Within r2SCAN+rVV10, I41/amd Sn(101) on Pm-3m YMg(100), fit 4 is found to have an interface separation energy of 2.43 J m-2, a smallest cross-interface atomic separation of 2.96 Å and an interfacial contact potential of 1.24 eV. Within r2SCAN+rVV10, P6/mmm CoSn (10-10) grown on P-3m1 CaZn2P2 (10-11) (remark: this method failed a lab check: work of separation) is found to have an interface separation energy of 1.31 J m-2. P4_2/mmc PtS (101) grown on Fm-3m KCl (100) was studied in r2SCAN+rVV10, where its interface separation energy equals 0.439 J m-2, its smallest cross-interface atomic separation equals 2.44 Å and its interface dipole equals 1.82 eV. P-62m Pd2Si (0001) grown on P6_3/mmc Be (0001), lattice match 3 was studied in r2SCAN+rVV10, where its interface separation energy equals 2.98 J m-2, its smallest cross-interface atomic separation equals 2.21 Å and its interfacial contact potential equals -0.663 eV. Within r2SCAN+rVV10, P6_3mc InN (11-20) grown on C2/c V2Se9 (110) is found to have an interface separation energy of 1.11 J m-2, a smallest cross-interface atomic separation of 1.80 Å and an interface dipole of -0.262 eV. Within r2SCAN+rVV10, F-43m AlAs (100) grown on I-4 Cu2ZnSnS4 (001), lattice match 2 is found to have an interface separation energy of 2.41 J m-2, a smallest cross-interface atomic separation of 2.24 Å and an interface dipole of 0.159 eV. Cm AlGa3N4 (010) [wurtzite (11-20)] grown on R-3 MnTiO3 (01-12) was studied in r2SCAN+rVV10, where its interface separation energy equals 2.73 J m-2, its smallest cross-interface atomic separation equals 1.82 Å and its interface dipole equals 0.391 eV. Within r2SCAN+rVV10, Fm-3m Ag (100) grown on P-4m2 HgCdTe2 (001) [zincblende (100)] (remark: this method failed a lab check: work of separation) is found to have an interface separation energy of 0.843 J m-2. Within r2SCAN+rVV10, P63/mmc BN(0001) on Cmce KO(110) is found to have an interface separation energy of 0.404 J m-2, a smallest cross-interface atomic separation of 1.60 Å and an interface dipole of 1.66 eV. Within r2SCAN+rVV10, C2/m NbTe2 (10-1) grown on C222_1 Y3TaO7 (010) (remark: this method failed a lab check: work of separation) is found to have an interface separation energy of 0.613 J m-2. C2/m Ga2O3(100) on I4/mmm Ba2ZrO4(001) was studied in r2SCAN+rVV10, where its interface separation energy equals 0.915 J m-2, its smallest cross-interface atomic separation equals 1.95 Å and its interface dipole equals 2.40 eV. Within r2SCAN+rVV10, Fm-3m CoSi2 (110) grown on I4_1/a BaMoO4 (112), lattice match 2 (remark: this method failed a lab check: work of separation) is found to have an interface separation energy of 0.759 J m-2.